{"compound": "indium gallium zinc oxide (InGaZnO4)", "space_group": "P2/m", "system": "W substitutional on In neighboring a vacant In site, Ga and Zn ordered in rows, charge -1, spin 1/2, on the In site with 6 O at a mean 2.19 Å and the In site with 6 O at a mean 2.19 Å, about C1 symmetry, nucleus: O with 1 W at 2.03 Å, 1 Zn at 2.03 Å and 2 In at 2.21 to 2.27 Å, 2.03 Å from the atom with the most spin", "method": "r²SCAN on HSE06 geometries", "remark": "sensitive to the k-mesh", "nuclear quadrupole coupling constant of ¹⁷O [MHz]": -0.93, "Voronoi spin population of the atom [electrons]": 0.050}
{"compound": "monoclinic hafnium dioxide", "system": "S substitutional on O neighboring a S substitutional on O, charge +1, spin 1/2, on the O site with 3 Hf at a mean 2.08 Å and the O site with 3 Hf at a mean 2.08 Å, about C1 symmetry, nucleus: O with 4 Hf at 2.14 to 2.26 Å, 2.97 Å from the atom with the most spin", "method": "HSE06", "remark": "this charge is never the stable one; the sign means little, as η is near 1", "nuclear quadrupole coupling constant of ¹⁷O [MHz]": -0.64, "quadrupolar asymmetry parameter ηQ": 0.91}
{"compound": "quartz (silicon dioxide)", "space_group": "P3221", "system": "N substitutional on O neighboring interstitial Li, charge +1, spin 1/2, about C1 symmetry, nucleus: O with 2 Si at 1.60 to 1.62 Å, 2.67 Å from the atom with the most spin", "method": "r²SCAN on HSE06 geometries", "nuclear quadrupole coupling constant of ¹⁷O [MHz]": -5.02, "Voronoi spin population of the atom [electrons]": 0.033}
{"compound": "cubic yttrium(III) oxide", "space_group": "Ia-3", "system": "Zr substitutional on Y neighboring a vacant O site, charge 0, spin 1/2, on the Y site with 6 O at a mean 2.28 Å, about C1 symmetry, nucleus: O with 1 Zr at 2.14 Å and 3 Y at 2.24 to 2.30 Å, 2.14 Å from the atom with the most spin", "method": "HSE06", "remark": "the sign means little, as η is near 1", "nuclear quadrupole coupling constant of ¹⁷O [MHz]": -1.29, "quadrupolar asymmetry parameter ηQ": 0.93}